PBEsol on HSE06 geometries gives a Sn-for-Hf substitution neighboring a W-for-Hf substitution in monoclinic hafnium(IV) oxide in P2<sub>1</sub>/c (charge 0, spin 1, about C1 symmetry, nucleus: Hf with 7 O at 2.04 to 2.25 Å, 3.41 Å from the atom with the most spin) (remark: hardly checked against measurements for such a metal; the isotropic part lacks core polarization) an isotropic hyperfine coupling constant of ¹⁷⁷Hf of 7.19 MHz and an axial part (A∥ − A<sub>iso</sub>)/2 of the ¹⁷⁷Hf hyperfine tensor of 0.22 MHz.